First-principles data

| Crystal | Space group | Functional | Enthalpy of formation [eV atom⁻¹] | experiment |
|---|---|---|---|---|
| B4 P1 Zr3 | P-6m2 | r2SCAN meta-GGA | -1.07 | - |
| Ba2CdTe3 | Pnma | r2SCAN+rVV10 | -1.59 | - |
| Ca2 Ge1 O4 | Pnma | HSE06 hybrid DFT | -2.65 | - |
| Sc6Zr2C6NH | Fm-3m | GGA-PBEsol | -0.84 | - |
| As3 Se4 | C2/m | r2SCAN+rVV10 | -0.01 | - |
| Os3Al3Ge2 | P4/mmm | r2SCAN meta-GGA | -0.29 | - |
| F1 O5 Ti4 | C2 | r2SCAN meta-GGA | -3.10 | - |
| B6 I1 N1 O12 Si1 V3 | I-4c2 | r2SCAN+U | -2.37 | - |
| Tm3O4F | C2/m | r2SCAN meta-GGA | -3.98 | - |
| RuP3 | Im-3 | r2SCANh | -0.46 | - |
| N1 O1 V3 | R-3 | r2SCAN meta-GGA | -1.36 | - |
| Gd3Y5O12 (gadolinium yttrium oxide) | P1 | r2SCAN meta-GGA | -3.81 | - |
| Tl2ZnSiTe4 | I-42m | r2SCAN+rVV10 | -0.34 | - |
| Fe1 Ge7 Mn8 N16 | P-4 | r2SCAN meta-GGA | -0.38 | - |
| MgNiSc3N4 | Cmcm | r2SCAN meta-GGA | -1.55 | - |
| Sc2TiN3 (scandium titanium nitride) | P-3m1 | r2SCAN meta-GGA | -2.10 | - |
| NaVO3 (sodium vanadium oxide) | Amm2 | r2SCAN+U | -2.32 | NaVO3 (monoclinic, C2/c): formation enthalpy -1147 kJ/mol (298 K) |
| Sm2Te3 (samarium telluride) | Pnma | HSE06+D3 | -1.77 | - |
| Cu2AuTaTe4 | P-3m1 | r2SCAN+rVV10 | -0.03 | - |
| Ga1 P1 S1 Zn1 | R3m | r2SCAN meta-GGA | -0.73 | - |
| BaAl9Bi2Sb7Te | R3m | r2SCANh | -0.38 | - |
| Fe2F9 (iron fluoride) | R32 | r2SCAN+U | -1.89 | - |
| Na2Co2PtTe6 | P-31m | r2SCAN meta-GGA | -0.44 | - |
| La8As2O8Se | C2/m | r2SCAN+rVV10 | -3.19 | - |
| intermetallic Sc3HfIr8Al4 | Pm-3m | r2SCAN meta-GGA | -1.07 | - |
| intermetallic LiBe3Al2 | P6_3/mmc | GGA-PBEsol | 0.09 | - |
| Ag2 Hg2 Nb3 O10 Sr2 | Cmmm | r2SCAN+rVV10 | -2.39 | - |
| Hg2 La1 Li2 Sb4 Sc1 | P-3m1 | r2SCAN meta-GGA | -0.71 | - |
| ordered Mg0.5Cd0.5S | R3m | HSE06+D3 | -1.17 | - |
| Ag2ZnO2 (silver zinc oxide) | C2/c | r2SCAN meta-GGA | -0.65 | - |
| Tl2PdAs4Se8 | P-1 | r2SCAN+rVV10 | -0.17 | - |
| O6 Rb1 Te2 | R-3m | r2SCAN meta-GGA | -1.30 | - |